Simulation summary

## glassy InGaZnO$_4$, O atom (neighbours Ga at 1.86 Å (which has 4 O), In at 2.22 Å (4 O), In at 2.25 Å (6 O); 2.78 Å from the defect) at an O vacancy (charge +1; the missing O was bonded to 2 In and 2 Zn; nearest metals In at 2.1 Å, Zn at 2.4 Å, In at 2.4 Å, Zn at 2.8 Å and Zn at 3.8 Å)
HSE06 on r²SCAN geometries results
remark: not checked against measurements; a learned potential made the glass; it may ionize in a larger cell; this form is never the stable one in HSE06
isotropic ¹⁷O hyperfine coupling: -147 MHz
principal ¹⁷O hyperfine value (smallest in size): -138 MHz
principal ¹⁷O hyperfine value (middle in size): -139 MHz
principal ¹⁷O hyperfine value (largest in size): -164 MHz

## amorphous oxide of In and Ga in the atomic ratio 1:1, O atom (neighbours Ga at 1.87 Å (which has 5 O), In at 2.09 Å (6 O), In at 2.19 Å (4 O), In at 2.40 Å (6 O); 3.58 Å from the defect) at an O vacancy (charge +1; the missing O was bonded to 2 In and 1 Ga; nearest metals In at 2.0 Å, Ga at 3.1 Å, In at 3.1 Å, Ga at 3.2 Å and Ga at 3.2 Å)
LAK on r²SCAN geometries results
remark: not checked against measurements; a learned potential made the glass; this form is never the stable one in HSE06
isotropic ¹⁷O hyperfine coupling: -70.4 MHz
principal ¹⁷O hyperfine value (smallest in size): -58.6 MHz
principal ¹⁷O hyperfine value (middle in size): -58.9 MHz
principal ¹⁷O hyperfine value (largest in size): -93.7 MHz

## a-In–Ga–Zn–O with cation ratio In:Ga:Zn = 1:3:2, O atom (neighbours Ga at 1.81 Å (which has 4 O), Ga at 1.82 Å (3 O), In at 2.20 Å (6 O); 2.49 Å from the defect) at an O vacancy (charge +1; the missing O was bonded to 1 In and 2 Ga; nearest metals Ga at 1.8 Å, Ga at 1.9 Å, In at 2.7 Å, Zn at 3.4 Å and In at 3.5 Å)
HSE06 on r²SCAN geometries results
remark: not checked against measurements; a learned potential made the glass; this form is never the stable one in HSE06
isotropic ¹⁷O hyperfine coupling: -39.7 MHz
principal ¹⁷O hyperfine value (smallest in size): -29.2 MHz
principal ¹⁷O hyperfine value (middle in size): -29.4 MHz
principal ¹⁷O hyperfine value (largest in size): -60.5 MHz

## amorphous In-Ga-Zn oxide (In:Ga:Zn = 1:1:2), O atom (neighbours Zn at 1.95 Å (which has 3 O), Zn at 1.98 Å (3 O), In at 2.18 Å (6 O), In at 2.23 Å (5 O); 2.84 Å from the defect) at an O vacancy (charge +1; the missing O was bonded to 1 In, 1 Ga and 2 Zn; nearest metals Zn at 1.9 Å, Zn at 1.9 Å, In at 2.2 Å, Ga at 2.9 Å and Ga at 3.6 Å)
r²SCAN results
remark: not checked against measurements; a learned potential made the glass; it may ionize in a larger cell; this form is never the stable one in HSE06
isotropic ¹⁷O hyperfine coupling: -60.3 MHz
principal ¹⁷O hyperfine value (smallest in size): -50.4 MHz
principal ¹⁷O hyperfine value (middle in size): -50.6 MHz
principal ¹⁷O hyperfine value (largest in size): -79.9 MHz

## a-In–Ga–Zn–O with cation ratio In:Ga:Zn = 1:3:6, O atom (neighbours Ga at 1.85 Å (which has 4 O), Zn at 1.89 Å (3 O), Zn at 1.99 Å (4 O); 3.27 Å from the defect) at an O vacancy (charge +1; the missing O was bonded to 4 Zn; nearest metals Zn at 1.9 Å, Zn at 2.0 Å, Zn at 2.8 Å, Zn at 2.9 Å and Zn at 3.2 Å)
r²SCAN results
remark: not checked against measurements; a learned potential made the glass; this form is never the stable one in HSE06
isotropic ¹⁷O hyperfine coupling: -34.4 MHz
principal ¹⁷O hyperfine value (smallest in size): -28.3 MHz
principal ¹⁷O hyperfine value (middle in size): -28.6 MHz
principal ¹⁷O hyperfine value (largest in size): -46.3 MHz

## amorphous oxide of In and Ga in the atomic ratio 1:5, O atom (neighbours Ga at 1.81 Å (which has 3 O), Ga at 1.89 Å (4 O), In at 2.12 Å (6 O); 3.2 Å from the defect) at an O vacancy (charge +1; the missing O was bonded to 3 Ga; nearest metals Ga at 1.8 Å, Ga at 2.2 Å, Ga at 2.4 Å, Ga at 3.4 Å and Ga at 3.5 Å)
LAK on r²SCAN geometries results
remark: not checked against measurements; a learned potential made the glass; this form is never the stable one in HSE06
isotropic ¹⁷O hyperfine coupling: -52.3 MHz
principal ¹⁷O hyperfine value (smallest in size): -37.2 MHz
principal ¹⁷O hyperfine value (middle in size): -37.8 MHz
principal ¹⁷O hyperfine value (largest in size): -81.7 MHz

## amorphous oxide of Ga and Zn in the atomic ratio 1:5, O atom (neighbours Ga at 1.82 Å (which has 4 O), Ga at 1.89 Å (3 O), Zn at 2.22 Å (4 O), Zn at 2.35 Å (4 O); 3.77 Å from the defect) at an O vacancy holding one H (charge 0; as H on metal; the missing O was bonded to 2 Ga and 1 Zn; nearest metals Ga at 1.9 Å, Ga at 2.0 Å, Ga at 2.5 Å, Zn at 2.5 Å and Zn at 3.1 Å)
LAK on r²SCAN geometries results
remark: not checked against measurements; a learned potential made the glass; this form is never the stable one in HSE06
isotropic ¹⁷O hyperfine coupling: -23.3 MHz
principal ¹⁷O hyperfine value (smallest in size): -11.0 MHz
principal ¹⁷O hyperfine value (middle in size): -11.3 MHz
principal ¹⁷O hyperfine value (largest in size): -47.6 MHz

## amorphous oxide of Ga and Zn in the atomic ratio 5:1, O atom (neighbours Ga at 1.81 Å (which has 3 O), Ga at 1.86 Å (4 O), Zn at 2.03 Å (3 O); 2.88 Å from the defect) at an O vacancy (charge +1; the missing O was bonded to 3 Ga; nearest metals Ga at 1.6 Å, Ga at 1.7 Å, Ga at 2.6 Å, Ga at 3.3 Å and Ga at 3.4 Å)
r²SCAN results
remark: not checked against measurements; a learned potential made the glass; the structure isn't a minimum in HSE06; this form is never the stable one in HSE06
isotropic ¹⁷O hyperfine coupling: -32.6 MHz
principal ¹⁷O hyperfine value (smallest in size): -10.6 MHz
principal ¹⁷O hyperfine value (middle in size): -11.6 MHz
principal ¹⁷O hyperfine value (largest in size): -75.5 MHz